First-principles data

[r2SCAN+rVV10] initially bare Al(100), after adsorbing 12.6 O per nm², removal of one surface atom as AlO(g), 1.27 nm² cell (remark: not checked against measurements; a rebuilt layer, which a real surface needn't reach; an upper bound): E_removal (easiest site found, any ligands from the surface) = 6.93 eV